Calculations on Si substituting for Sn (site 5 of 5) in Sn5Ge8C (Cm) (1 in 15) with LDA (remark: doubtful: it includes the strain energy of another functional's geometry) yield a substitution energy E_sub of -0.24 eV.
With HSE06, we obtain for Al2Ga2Te5Se (P1) an average bond length from Se to its 2 closest atoms of 2.455 Å.
With r2SCAN+SOC, we obtain for the point defect Mo_Ru in ZnRu2O6 (P42/mnm) (1 in 8) (remark: doubtful: the average over energy may be far from the value at the Fermi level itself, and can even change the other way) a density of electronic states g(E) within roughly 0.4 eV on either side of the Fermi level of 0.517 states/eV per atom.
Calculations on a neutral S vacancy (6-fold site) in NaCdSbS3 (C2/c) (24-atom cell, from the pure elements) with PBEsol yield a formation energy of 2.00 eV.
With PET-OMat-S (machine-learned potential), we obtain for Hf2Pt2InSb (I-42d) a G_VRH of 62.10 GPa, a Young's modulus (Voigt–Reuss–Hill average) of 160.5 GPa, an elastic stiffness c11 of 201.1 GPa, an elastic stiffness c12 of 94.47 GPa, an elastic stiffness c13 of 92.85 GPa and an elastic stiffness c33 of 196.7 GPa.
Calculations on Cd7YSe8 (P4/mmm) (far pair) with PBEsol (remark: doubtful) yield an energy change ΔE on forming the pair from isolated defects of 0.826 eV.
With HSE06, we obtain for the (10-10) surface of CdSn3Se4 (R-3m) (6.0 Å film) a calculated Eg (direct) of 0.501 eV.
With OFR2, we obtain for FeBiO4 (Cmmm) a density of electronic states g(E) within roughly 0.4 eV on either side of the Fermi level of 0.410 states/eV per atom, a spin polarization around the Fermi energy of -2.00 % and a largest local spin magnetic moment μ_spin of 2.954 μ_B.